Computed values

bare TiN(100), one impact of a neutral 25 eV Kr atom, incident along the normal, aimed at a point 0.1 Å from the highest Ti atom, on a line that passes 0.10 Å from Ti 0.2 Å below the top and 0.10 Å from N 2.2 Å below the top, slab at 0 K, depths below the host's highest atom, negative above it by r²SCAN molecular dynamics (remark: one trajectory, not a mean) => total kinetic energy of the slab atoms after 1.3 fs 0.00 eV, total kinetic energy of the slab atoms after 9.8 fs 0.00 eV, total kinetic energy of the slab atoms after 18.4 fs 0.00 eV, total kinetic energy of the slab atoms after 27 fs 0.01 eV, total kinetic energy of the slab atoms after 36.1 fs 0.79 eV, total kinetic energy of the slab atoms after 40.5 fs 4.38 eV